Computed values

Compound & Space group & System & Method & Remark & Result & measured \\
\hline
As2Se2S & R-3m & - & HSE06+D3, of the electrons alone, at long wavelengths & - & birefringence 1.605; refractive index 5.024 & As2Se2S (amorphous): refractive index 2.7 (at 1550 nm) \\
ordered Dy$_{2}$MgHf$_{0.5}$Zr$_{0.5}$O$_{6}$ & P$\bar{1}$, no. 2 & - & DFT-HSE06 & 4f levels left out & computed least direct gap 6.45 eV & - \\
Ba$_{5}$In$_{2}$Se$_{8}$ & Cmcm, no. 63 & temperature: 300 & Boltzmann equation in PET-MAD, on a structure that the potential relaxed and DFT didn't & - & share of the lattice thermal conductivity that is tunnelling between modes at 300 K by the Boltzmann equation in a learned potential 23.20 %; share of the heat-carrying phonons' scattering that is by four-phonon collisions at 300 K by the Boltzmann equation in a learned potential 8.5 %; free path beyond which half of the heat is carried at 300 K by the Boltzmann equation in a learned potential 22.0 nm; lattice thermal conductivity along a at 300 K by the Boltzmann equation in a learned potential 0.60 W/(m K); lattice thermal conductivity along b at 300 K by the Boltzmann equation in a learned potential 1.06 W/(m K); lattice thermal conductivity along c at 300 K by the Boltzmann equation in a learned potential 0.78 W/(m K) & - \\
Al4C2SeS & I-4 & (102) surface & DFT-r2SCAN & - & surface energy 1.6 J/m² & - \\
Mo$_{3}$C$_{2}$ & Pnnm, no. 58 & - & DFT-r2SCAN & - & bulk modulus 312 GPa & - \\
Cr2TiO5 & C2/c & (10-1) surface & r2SCAN+U & - & ionization potential 6.1 eV & - \\
Lu$_{4}$HfGe$_{2}$O$_{12}$ & Pmmn, no. 59 & - & DFT-HSE06 & - & formation energy -3.1 eV per atom & - \\
Sr$_{7}$Mn$_{4}$O$_{15}$ & P2$_{1}$/c, no. 14 & temperature: 300 & Boltzmann equation in r2SCAN+U & - & mean width of the phonons, as a share of their frequency, in r2SCAN+U at 300 K 2.9 %; share of the lattice thermal conductivity that is tunnelling between modes at 300 K by the Boltzmann equation in r2SCAN+U 34.66 % & - \\
Cu$_{3}$HfO$_{4}$ & C2/m, no. 12 & - & DFT-r2SCAN & - & volume 13 Å³ per atom & - \\
beta-MnO$_{2}$ & - & gap: G0W0, wavelength: 365, period: 100, width: 30, height: 150 & Meep, on r2SCAN+U with the gap of VASP's G₀W₀@r2SCAN & - & wire-grid extinction ratio at 365 nm 33.8 dB; wire-grid transmittance at 365 nm 63 % & - \\
BaLa2S2F4 & I4/mmm & - & DFT-r2SCAN & - & net magnetic moment 0.0 μB per atom & - \\
Cd$_{2}$GeTe$_{4}$ & I$\bar{4}$, no. 82 & - & DFT-r2SCAN & - & electronic permittivity by r2SCAN 9.74 & - \\